TiO2 [Pnma], +3% biaxial strain in the (001) plane, other dimensions held
functional: LDA
remark: doubtful
directionally averaged hole effective mass (harmonic mean): 1.976 m0
measured: unstrained TiO2 (anatase, I41/amd): hole mass 0.8 m_e (298 K)

PdTiSi4 [R-3m]
functional: GGA-PBEsol
N(E) within ~0.2 eV of EF: 0.304 states/eV per atom

GaMo6Sb [Pm-3]
functional: GGA-PBE
calculated band gap Eg: 0.0 eV

ordered AlP0.6As0.4 [I-4m2]
functional: PET-OMAD-S+D3(BJ) (machine-learned potential)
bulk modulus K: 81 GPa